According to r2SCAN meta-GGA, the (110) surface of Ti2TaBi (P4/mmm) (12.3 Å film) has a computed energy band gap of 0.00 eV.

According to HSE06 hybrid DFT, the (001) surface of Sc2Zr3C4 (C2/m) (14.1 Å thick film) has a workfunction of 2.47 eV.

According to SevenNet-l3i5 (machine-learned potential), SrBi2ZrO6 (R3) (remark: doubtful: the cell is unstable against strain in DFT) has a shear modulus (VRH average) of 19.59 GPa, an E_VRH of 54.21 GPa, a c11 of 128.4 GPa, a c12 of 99.20 GPa, a c13 of 45.45 GPa and a c33 of 95.45 GPa.

At the MS-B86bl level, Hf2NiSi2 (P4/mbm) shows a mean density of states in a window of roughly ±0.4 eV centred on EF of 0.379 states/eV per atom.

According to vdW-DF-cx, a (100) film of Hf2Si (about 10 Å thick) has a workfunction of 2.65 eV.

According to DFT (PBEsol), the (0001) surface of V2Mo2Al3 (R-3m) (12.3 Å film) has a γ_surf of 2.17 J m-2.

According to r2SCAN meta-GGA, the (110) surface of CdSn4Se5 (I4/m) (13.2 Å thick film) has a γ_surf of 0.19 J m-2.

According to r2SCAN meta-GGA, a neutral Ti vacancy in Ti2Rh5Si (Pbam) (32-atom cell) has a mean density of states in a window of roughly ±0.4 eV centred on EF of 0.529 states/eV per atom.

According to HSE06 hybrid DFT, aluminum(III) oxide (P21/c) has an E_form of -3.06 eV/atom. Measurements on Al2O3 (rhombohedral, R-3c) find a formation enthalpy of -3.4735 eV/atom (298 K).

At the HSEsol level, a (11-20) film of In4P3As (about 10 Å thick ({110} on the underlying cubic axes), with Sb for the outermost As) shows an ionisation energy of 5.44 eV.

According to HSE06 hybrid DFT, As(Ge) (site 6 of 6) in SnSi6CGe6 (Cm) (on 1 of 18 sublattice sites) has a mean density of states in a window of roughly ±0.4 eV centred on EF of 0.045 states/eV per atom.

At the DFT-LDA level, Li(Pt) in K3PtH5 (P4/mbm) (on 1 of 4 sublattice sites) shows a total magnetic moment per cell of 1 Bohr magnetons and a maximum site-projected spin moment of 0.063 Bohr magnetons.

According to DFT-LDA, SrZrTeO6 (P312) has a computed width of the largest electronic gap close to EF of 2.697 eV and a computed electronic gap between occupied and empty levels of 2.697 eV.

According to DFT (PBEsol), Co substituting for Ru in MgRuFeP2 (I-4m2) (1 in 5) has a mean density of states in a window of roughly ±0.4 eV centred on EF of 0.520 states/eV per atom.

According to PBEsol+SOC, rutile vanadium(IV) oxide has a mean density of states in a window of roughly ±0.4 eV centred on EF of 0.552 states/eV per atom, a maximum site-projected spin moment of 1.028 Bohr magnetons and a maximum absolute site-resolved orbital moment m_orb of 0.023 Bohr magnetons.

At the rMS-RPBEl level, Sr2Pt4GaAl3 (P-4m2) shows a mean density of states in a window of roughly ±0.4 eV centred on EF of 0.461 states/eV per atom.